With r2SCAN+rVV10, we obtain for Al₂TeSe₂ (I4₁md, no. 109) a density of 4.00 g cm⁻³, an energy relative to competing phases of -15 meV per atom and an E_coh per atom of 3.93 eV per atom. Calculations on InAuSc (P6̄2c, no. 190) with DFT-r2SCAN yield a density of 9.69 g cm⁻³, an energy relative to competing phases of -40 meV per atom, an E_coh per atom of 4.03 eV per atom and a DOS at the Fermi level of 0.28 per eV per atom. Experimentally, TiAl2 (I41/amd) has a density of 3.512 g/cm³ (X-ray density). With DFT-r2SCAN, we obtain for TiAl2 (Cmmm) a density of 3.59 g cm⁻³, an energy relative to competing phases of -16 meV per atom, an E_coh per atom of 4.42 eV per atom and a DOS at the Fermi level of 0.36 per eV per atom. Experimentally, Al4Mo (Cm) has a density of 4.287 g/cm³ (X-ray). With DFT-r2SCAN, we obtain for Al₄Mo (Cm, no. 8) a density of 4.28 g cm⁻³, an energy relative to competing phases of 44 meV per atom, an E_coh per atom of 4.26 eV per atom and a DOS at the Fermi level of 0.37 per eV per atom. With r2SCAN+rVV10, we obtain for Sr₂OCN₂ (R3̄m, no. 166) a density of 3.84 g cm⁻³, an energy relative to competing phases of 28 meV per atom and an E_coh per atom of 5.66 eV per atom. With r2SCAN+U, we obtain for NbNiLiO₄ (P4₃22, no. 95) a density of 4.78 g cm⁻³ and an energy relative to competing phases of 44 meV per atom. With DFT-r2SCAN, we obtain for Cu₂V (I4/mmm, no. 139) a density of 8.03 g cm⁻³, an energy relative to competing phases of 58 meV per atom, an E_coh per atom of 4.10 eV per atom and a DOS at the Fermi level of 0.63 per eV per atom. With DFT-r2SCAN, we obtain for Cu2As (P4/nmm) a density of 8.00 g cm⁻³, an energy relative to competing phases of 16 meV per atom, an E_coh per atom of 3.54 eV per atom and a DOS at the Fermi level of 0.32 per eV per atom. With r2SCAN+rVV10, we obtain for Ge₂TeS (R3m, no. 160) a density of 5.33 g cm⁻³, an energy relative to competing phases of 100 meV per atom and an E_coh per atom of 3.51 eV per atom. Experiment gives BiSe (P-3m1) a density of 7.98 g/cm³. Calculations on nevskite (BiSe) with rev-vdW-DF2 yield a density of 7.96 g cm⁻³, an energy relative to competing phases of 2 meV per atom and a DOS at the Fermi level of 0.07 per eV per atom. Calculations on CuUSb₂ (P2₁/m, no. 11) with DFT-r2SCAN yield a density of 9.68 g cm⁻³, an energy relative to competing phases of 3 meV per atom, an E_coh per atom of 4.08 eV per atom and a DOS at the Fermi level of 0.42 per eV per atom. With DFT-PBEsol, we obtain for GaCs₃O₃ (C2/m, no. 12) a density of 5.42 g cm⁻³ and an energy relative to competing phases of -75 meV per atom. Calculations on Co₂Fe (I4/mmm, no. 139) with DFT-r2SCAN yield a density of 8.55 g cm⁻³, an energy relative to competing phases of 7 meV per atom, an E_coh per atom of 4.85 eV per atom and a DOS at the Fermi level of 0.62 per eV per atom. With DFT-r2SCAN, we obtain for Ga₁₃Fe₄ (C2/m, no. 12) a density of 7.48 g cm⁻³, an energy relative to competing phases of 74 meV per atom, an E_coh per atom of 3.29 eV per atom and a DOS at the Fermi level of 0.27 per eV per atom. Experiment gives EuSr2SbO6 (tetragonal) a density of 6.3 g/cm³. With DFT-r2SCAN, we obtain for double perovskite EuSr₂SbO₆ a density of 6.27 g cm⁻³, an energy relative to competing phases of -38 meV per atom and an E_coh per atom of 5.27 eV per atom. With DFT-r2SCAN, we obtain for CdPt₂Gd₂ (P4/mbm, no. 127) a density of 12.12 g cm⁻³, an energy relative to competing phases of 6 meV per atom, an E_coh per atom of 5.15 eV per atom and a DOS at the Fermi level of 0.67 per eV per atom. With DFT-r2SCAN, we obtain for Mn2Al2Ge (C2/m) a density of 5.08 g cm⁻³, an energy relative to competing phases of 139 meV per atom, an E_coh per atom of 3.63 eV per atom and a DOS at the Fermi level of 0.30 per eV per atom. In the lab, ZrTiO4 (orthorhombic, Pbcn) shows a density of 5.15 g/cm³ (theoretical density from unit cell). Calculations on ZrTiO4 (P21212) with DFT-r2SCAN yield a density of 4.95 g cm⁻³, an energy relative to competing phases of 56 meV per atom and an E_coh per atom of 7.10 eV per atom. With DFT-PBEsol, we obtain for ZnCu₆Ge (P6̄m2, no. 187) a density of 9.02 g cm⁻³, an energy relative to competing phases of 1 meV per atom and a DOS at the Fermi level of 0.30 per eV per atom. Calculations on CuLaBaTe₃ (Pnma, no. 62) with DFT-r2SCAN yield a density of 5.88 g cm⁻³, an energy relative to competing phases of -18 meV per atom and an E_coh per atom of 4.31 eV per atom. With r2SCAN+rVV10, we obtain for Be₃As₂ (Ia3̄, no. 206) (no spin) a density of 3.97 g cm⁻³ and an E_coh per atom of 3.70 eV per atom. With r2SCAN+rVV10, we obtain for BiAgF₄ (I4₁/amd, no. 141) a density of 7.30 g cm⁻³, an energy relative to competing phases of 31 meV per atom and an E_coh per atom of 3.69 eV per atom. Calculations on ZrSeCl (Pmmn, no. 59) with r2SCAN+rVV10 yield a density of 4.75 g cm⁻³, an energy relative to competing phases of 11 meV per atom, an E_coh per atom of 5.15 eV per atom and a DOS at the Fermi level of 0.44 per eV per atom. With DFT-r2SCAN, we obtain for Zn2Ta2O7 (P-1) a density of 7.32 g cm⁻³ and an E_coh per atom of 6.11 eV per atom.